PBEsol predicts that Nb2TiVSe8 (C2/m) (+0.75% biaxial strain in the (001) plane) has a longest distance from Se to its first shell of neighbours of 2.576 Å and a strain normal to the (001) plane of -0.372 %.

r²SCAN gives BaTiTe₃ (P6₃/mmc) (-2% biaxial strain in the (0001) plane) a density of states within about 0.2 eV of the Fermi level of 0.394 states/eV per atom, an energy relative to the unstrained cell of 6.248 meV/atom and a mean in-plane stress, positive in tension of -1.555 GPa.

r²SCAN gives InGa₂As₃ (P6₃mc) a calculated smallest direct gap of 0.274 eV.

PBE predicts that lead-tin yellow type I (Pb₂SnO₄) (P4₂/mbc) (+2.4% biaxial strain in the (100) plane) has a lattice constant c of 6.636 Å, a density of 7.608 g/cm³, a mean distance to the nearest neighbour of 2.148 Å, a shortest distance from Sn to its first shell of neighbours of 2.075 Å, a longest distance from Sn to its first shell of neighbours of 2.157 Å and a strain normal to the (100) plane of -3.659 %. In the lab, unstrained Pb2SnO4 (P42/mbc) shows a = 8.74, c = 6.3 Å (powder).

BLYP gives Ti₃Ni₃GeSi₂ (P6̄) a calculated band gap of 0.00 eV.

PBEsol predicts that Na₂O (Pn3̄m) has a mean electron effective mass of 0.23 m_e.

r²SCAN predicts that K₄MgCo₃F₁₂ (C2) has a largest spin moment on one atom of 2.760 μB.

MACE-MPA-0 (machine-learned potential) gives Zn₅HgTe₆ (P3m1) a bulk modulus of 45 GPa.